DFT results

| Formula | Symmetry | Case | Theory | Remark | Calculated band gap [eV] |
|---|---|---|---|---|---|
| Hf5VRu4 | P4/mmm, #123 | - | PBEsol | not the ground state; doubtful | 0.00 |
| KHSe3 | P-1 | (001) surface, 18.9 Å film | HSE06 | - | 1.73 |
| HfTiMoCo | F-43m, #216 | (110)-oriented surface, 6.6 Å thick film | HSEsol | - | 0.00 |
| BaCuBSe3 | C2/m, #12 | (001)-oriented surface, 7.1 Å thick film | HISS+SOC | - | 2.33 |